WMo2ReS8 [Imm2, orthorhombic], N_S (site 4 of 4), x_N = 12.5% by rSCAN => DOS near E$_F$ (about ±0.4 eV) 0.091 states/eV per atom
gallium oxide (Ga$_2$O$_3$), slab cut parallel to the (100) plane, approx. thickness 12 Å, In instead of the outermost Ga by DFT-PBEsol => mean nearest-neighbour distance 1.879 Å, geometric thickness (center to center of the outermost atoms) 10.51 Å, distance from a substituted site to the nearest host atom in the film 2.096 Å
rhodium ditelluride (RhTe$_2$) [#205], I dopant on a Te site, substituted fraction x = 1/16 by SCAN (remark: doubtful: it includes the strain energy of another functional's geometry) => substitution energy 0.75 eV
Mn$_2$O$_3$S [#26] by DFT-PBEsol (remark: doubtful: the gap is so narrow that the bands may be inverted) => directionally averaged hole effective mass (harmonic mean) 1.589 m0